Computed values

At the LAK on r2SCAN geometries level, an O atom (bonded to 2 In and 2 Zn; 3.32 Å from the defect) at an O vacancy (charge +2; the missing O was bonded to 2 In and 2 Zn; nearest metals Zn at 2.3 Å, In at 2.5 Å, Zn at 3.1 Å, Ga at 3.3 Å and In at 3.3 Å) in a-InGaZnO4 (low density, 5.24 g/cc) (remark: such values missed their lab check; a learned potential made the glass) shows a NQCC C_Q for ¹⁷O of 2.79 MHz.